At the PBE+D3(BJ) level, lithium chloride (P63mc) shows a calculated minimum direct band gap of 5.854 eV. In the lab, LiCl (rock-salt, Fm-3m) shows a band gap of 9.5 eV (approximate).
According to hybrid DFT (HSE06), a sheet of chromium thiophosphate has a calculated band gap E_g of 2.38 eV.
According to DFT (PBE), a sheet of arsenic(III) sulfide has a VBM depth below vacuum of 5.59 eV.
At the DFT (PBEsol) level, Hg3S2Te (P3m1) shows a calculated energy gap between occupied and unoccupied states of 0.000 eV.